Computed values

With r2SCAN, we obtain for SrCuSi (space group P-6m2) a plasma energy (minimum over polarisation directions) of 1.68 eV, a flat-surface solar absorptance of 40 %, a −ε′/ε″ (800 nm) of 0.66, a power reflection coefficient at 800 nm of 62 %, a T_vis (daylight, 10 nm thick film) of 50 % and a 800 nm reflectivity contrast between light polarizations of 46 points.

With Boltzmann equation in PET-MAD (on a structure that the potential relaxed and DFT didn't), we obtain for 2H-LiTaSe2 (space group P6_3/mmc) (temperature: 300) a Λ50 at room temperature (phonon BTE, MLIP) of 14.9 nm.

Calculations on FeGaO2(OH)2 (space group Pm) with r²SCAN+rVV10 yield an E_f of -1.60 eV per atom.

With r²SCAN+rVV10, we obtain for Zr2Pb2AsS2 (space group P-3m1) a calculated band gap Eg of 0.00 eV.